1. CdCuSn2O6 in R3: HSE calculated band gap 0.00 eV
2. NaLiAu2Ge2 in No. 44, under biaxial strain of +0.8% in the (100) plane: PBE+D3 density of states within about 0.2 eV of the Fermi level 0.267 states/eV per atom
3. SnGe3Te4 in No. 6, under biaxial strain of -1% in the (001) plane: rev-vdW-DF2 longest distance from Sn to its first shell of neighbours 3.261 Å, strain normal to the (001) plane 0.256 %
4. TaNiSi4 in No. 22: GGA-PBE density of states within about 0.2 eV of the Fermi level 0.662 states/eV per atom
5. BiSbSeTe2, 2D sheet, +4% in-plane biaxial strain: r2SCAN+D3(BJ) (remark: doubtful) ionization potential 5.52 eV
6. PbGeTi2O6 in No. 123, in the PbGeHf2O6 lattice: GGA-PBEsol (remark: doubtful) hole mass (harmonic mean over directions) 1.136 m_e
7. Mn6Ni2CN in P4/mmm: GGA-PBE net moment 1.71 μB per atom
8. RuPdGe in No. 129: GGA-PBEsol energy of formation -0.12 eV per atom
9. Hf2Au in No. 139, -2.25% strain along [100], no Poisson relaxation: GGA-PBEsol calculated band gap 0.00 eV
10. HfTlAlBi2 in P-4m2: GGA-PBEsol density of states within about 0.2 eV of the Fermi level 0.684 states/eV per atom
11. platinum diarsenide in No. 205: GGA-PBE density 10.30 g/cm³, mean distance to the nearest neighbour 2.477 Å, lattice constant a 6.059 Å, mean distance from the As site to its 4 nearest neighbours 2.509 Å [experiment: density 10.5 g/cm³ (sperrylite, mineral, specific gravity), a = 5.92 Å (sperrylite, pyrite type)]
12. CoPt3Cu3 in No. 44, under biaxial strain of +0.75% in the (001) plane: EAM (force field) volume 13.0 Å³ per atom
13. GeHfO4 in No. 65: GGA-PBE bulk modulus 208 GPa [experiment: GeHfO4 (I41/a): bulk modulus 242 GPa]
14. Mo2SeS3, 2D sheet: GGA-PBEsol hole mass (harmonic mean over directions) 0.594 m_e
15. InGa5N6 in No. 8, under uniaxial strain of +1% in the [100] direction: GLLB-SC hole mass (harmonic mean over directions) 0.468 m_e
16. carbon in No. 69, [010], [001] shear strain component = +1.5%: HSEsol calculated band gap 0.00 eV [experiment: unstrained C (phase not stated): band gap 5.47 eV (300 K)]
17. GeC3O8 in No. 5: r²SCAN shortest distance from C to its first shell of neighbours 1.362 Å, longest distance from C to its first shell of neighbours 1.463 Å
18. CsP2BiSe6 in P21: GGA-PBE energy of formation -0.43 eV per atom
19. Ge4S5Se2Te in No. 8, in the Sn4S5Se2Te lattice: GGA-PBE density of states within about 0.4 eV of the Fermi level 0.417 states/eV per atom
20. Ga3P2As in No. 156: PET-OMAD-S (machine-learned potential) bulk modulus 73 GPa
21. WSTe in P-3m1, -2.25% biaxial strain in the (0001) plane, other dimensions held: PBE+D3(BJ) lowest optical phonon at the zone centre (negative if imaginary) 31.34 cm⁻¹
22. Nb4IrCu3 in P4/mmm: RPBE volume 15.7 Å³ per atom
23. Ge3Si7 in No. 160: Tersoff (force field) shear modulus (Hill average) 54.75 GPa, Young's modulus (Hill average) 136.7 GPa, elastic constant C11 173.3 GPa, elastic constant C12 54.89 GPa, elastic constant C13 44.42 GPa, elastic constant C33 182.6 GPa
24. monoclinic titanium monoxide, under biaxial strain of +1% in the (001) plane: GGA-PBEsol (remark: doubtful) density of states within about 0.2 eV of the Fermi level 0.408 states/eV per atom